Calculated properties

Cu4IrZn (Cmmm, no. 65) by r²SCAN → field gradient Vzz (Zn) 5.33 ×10²¹ V/m², field gradient's asymmetry (Zn) 0.03, quadrupole coupling size (Zn) 15.7 MHz, highest NQR line (Zn) 4.72 MHz
CaAu5 (F-43m) by r²SCAN → field gradient Vzz (Ca) 0.00 ×10²¹ V/m²
C14H12CuN4O4 (P21/c) by r2SCAN+rVV10 → field gradient Vzz (Cu) -4.56 ×10²¹ V/m², field gradient's asymmetry (Cu) 0.63, quadrupole coupling size (Cu) 24.2 MHz, highest NQR line (Cu) 12.9 MHz
CrO6SbY (P-31c, no. 163) by r2SCAN+U → field gradient Vzz (Y) -3.77 ×10²¹ V/m², field gradient's asymmetry (Y) 0.00, field gradient Vzz (Cr) 10.3 ×10²¹ V/m², field gradient's asymmetry (Cr) 0.00, quadrupole coupling size (Cr) 37.4 MHz, highest NQR line (Cr) 18.7 MHz